Computed values

1. Y3SnN2 in P63/mmc: the Boltzmann equation for a metal (on r2SCAN's electron-phonon coupling, with PBEsol's spin-orbit correction) r2SCAN electron mean free path at 300 K, including any spin-orbit correction 10.4 nm, ρ_ph(300 K) 27.57 micro-ohm cm, ρ(300 K) for 8 nm × 8 nm wire (r2SCAN, SOC-corrected where applicable) 35.2 micro-ohm cm, r2SCAN Drude scattering time τ of electrons at 300 K, including any SOC correction 14.2 fs, maximum-to-minimum directional resistivity ratio from r2SCAN with any spin-orbit coupling correction 7.94, r2SCAN electron-phonon resistivity at 300 K in the lowest-resistivity direction, including any SOC correction 19.54 micro-ohm cm
2. Sc5Sb4S in I4/mmm: r2SCAN+rVV10 ρ 5.21 g/cm^3, energy relative to competing phases 54 meV per atom, cohesive energy 4.82 eV atom⁻¹, Fermi-level density of states 0.26 per eV per atom
3. PtTeI2 in P21/m, (102) surface: r2SCAN+rVV10 surface energy 0.30 J/m2
4. BaCdO2 in Pnma: r2SCAN, of the electrons alone, at long wavelengths birefringence magnitude 0.023, refractive index (RI) 2.157
5. Li5Ga6 in Cmmm: r2SCAN, for the best-conducting or the mean polarisation lowest plasmon energy (best-conducting or mean polarization) 13.09 eV
6. Sr4Cu2O7 in P21/c, gap: G0W0, wavelength: 633, pitch: 285, height: 316: r2SCAN+rVV10 with the gap of G0W0 from r2SCAN, with independent particles film n at 633 nm 3.29, imaginary refractive index k of the film at 633 nm 0.00
7. CdGa4As4Se in R3m: Boltzmann equation in r2SCAN+rVV10 relative coherence contribution to the lattice thermal conductivity at 300 K (BTE, r2SCAN) 1.11 %, ratio of maximum to minimum directional lattice thermal conductivity at 300 K from the Boltzmann transport equation with the r2SCAN functional 2.74, lowest principal lattice thermal conductivity at 300 K from the phonon Boltzmann equation with r2SCAN force constants 5.10 W/m·K, average phonon linewidth-to-frequency ratio at 300 K from the Boltzmann transport equation with r2SCAN 0.90 %, mean phonon thermal conductivity κ_ph at 300 K calculated using r2SCAN with van der Waals corrections 11.01 W/m·K
8. CaNdCoO4(110) in I4mm, NSP calculation: r2SCAN+U (remark: 4f levels left out) ionization energy 5.63 eV